{"formula": "ordered Ca₂Al₁.₅Ga₀.₅O₅", "sg": "Cm, No. 8", "xc": "N12", "remark": "doubtful: it includes the strain energy of another functional's geometry", "energy relative to the composition-weighted average of Ca₂Ga₂O₅ and Ca₂Al₂O₅ in their Ima2 forms [meV atom⁻¹]": -3.524}